MgZn3SeSTe2 in Cm by BLYP => calculated bandgap 1.39 eV
LaSc$_{2}$Si$_{4}$ in Immm, (001) biaxial strain, ε = -1.5% by HSE06 => calculated bandgap 0.00 eV
K3AuSn4 in Pmmn, at 3 GPa by HSE06 => calculated bandgap 0.71 eV
Sr$_{3}$ZnO$_{4}$ in Pm$\bar{3}$m by HSE06 => calculated bandgap 1.33 eV